{"formula": "SrThCl6", "sg": "R-3, rhombohedral", "xc": "DFT-HSE06", "remark": "without LO-TO splitting", "highest phonon wavenumber at q = 0 (without LO–TO splitting) [cm-1]": 305}
{"formula": "TiPtAg", "sg": "P4/nmm, tetragonal", "xc": "DFT-PBEsol", "bulk modulus B [GPa]": 166}
{"formula": "Ti6Ga2C", "sg": "P4/mmm, tetragonal", "xc": "PET-MAD-S 1.6 (machine-learned potential)", "polycrystalline shear modulus in the Voigt-Reuss-Hill approximation [GPa]": 52.81, "polycrystalline Young's modulus (Hill) [GPa]": 138.6, "elastic modulus C11 [GPa]": 220.4, "elastic modulus C12 [GPa]": 95.92, "elastic modulus C13 [GPa]": 89.44, "elastic modulus C33 [GPa]": 142.9}
{"formula": "Cs2CdSnBr6", "sg": "Fm-3m, cubic", "case": "using the Cs2CdSnCl6 cell parameters", "xc": "BEEF-vdW", "calculated energy band gap [eV]": 1.11}
{"formula": "In2CS", "sg": "P-4m2", "xc": "DFT-HSE06", "calculated energy band gap [eV]": 1.20}
{"formula": "YNiB2", "sg": "Amm2, orthorhombic", "xc": "DFT-r2SCAN", "atomic volume [Å3/atom]": 13.6}
{"formula": "MnHfBr6", "sg": "R-3, rhombohedral", "xc": "HISS", "net spin moment [Bohr magnetons per atom]": 0.62}
{"formula": "Sn4AsBr5", "sg": "C2/m", "xc": "DFT-PBEsol", "bulk modulus B [GPa]": 13}